DFT results

RPBE//r2SCAN+rVV10 run on a-InGaZnO₄ with 6.9 OH/nm², etch step *Ga + *OH + HF(g) + HF(g) → *Ga-F + HF(g) + H2O(g) (HF turning OH into H2O, with a second HF as the proton's relay, with its F going to Ga), surface area of 1.16 nm² per cell (remark: not checked against measurements; a barrierless path may exist; a higher saddle may lie on the way; one patch of a glass that a learned potential made; the saddle covers only a later part of the step; the surface is metastable, as it has a lower form) finished: E_a from the initial state of the path = 0.08 eV, E_TS − E_separated reactants = -0.77 eV, overall activation barrier including product desorption (maximum energy increase from any state to a subsequent one) = 0.33 eV